Calculated properties

r2SCAN+rVV10 on rescaled r2SCAN geometries predicts that the point defect Cl$_{\mathrm{i}}$ in Ta$_2$AlC in P6$_3$/mmc (P_HCl = P_H$_2$ = 1 bar, solid solution only, compounds not considered) (remark: not checked against measurements) has a log10 of the chlorine solubility (atoms per host atom) at 100 °C of -45.5, a log10 of the chlorine solubility (atoms per host atom) at 400 °C of -27.8 and a log10 of the chlorine solubility (atoms per host atom) at 800 °C of -19.5. DFT (r2SCAN) gives interstitial Cl in NbN in P-6m2 (Cl takes a site of N and pushes that atom out, under 1 bar each of HCl and H2, if no compound forms) (remark: not checked against measurements; the small cell strains the interstitial, raising its energy) a log10 of the chlorine solubility (atoms per host atom) at 100 °C of -127.3, a log10 of the chlorine solubility (atoms per host atom) at 400 °C of -72.8 and a log10 of the chlorine solubility (atoms per host atom) at 800 °C of -47.5.